Computed values

| Crystal | Symmetry | System | Theory | Remark | Surface energy [J/m2] |
|---|---|---|---|---|---|
| CoFe2Se4 | C2/m | (010) surface, 3.5 Å film | PBEsol | doubtful | 0.4 |
| (100) MoIr₄Cu₃Al₄ surface | C2 | 4.1 Å thick | r2SCAN+SOC | doubtful: it includes the strain energy of another functional's geometry | 2.4 |
| (100) LiNbWO₆ surface | P4̄2₁m | 4.7 Å thick | r2SCAN+rVV10 | doubtful: it includes the strain energy of another functional's geometry | 1.0 |
| (001) Ti₅VGa₆ surface | Immm | 5.8 Å thick | r2SCAN+D3(BJ)-ATM | - | 1.8 |
| MgLaSn | I4/mmm | (100) surface, 9.1 Å film | r2SCAN+SOC | doubtful: it includes the strain energy of another functional's geometry | 1.1 |
| Li2TlMnBr6 | P-1 | (100) surface, 20.8 Å film | PET-OMat-S (machine-learned potential) | - | 0.1 |
| (112̄0) ordered AlP₀.₄Sb₀.₆ surface | R3m | 8.3 Å thick | rMS-RPBEl | doubtful: it includes the strain energy of another functional's geometry | 0.5 |
| (111) L12 Mn₃Sb surface | - | 8.7 Å thick | MACE-MPA-0 (machine-learned potential) | - | 1.0 |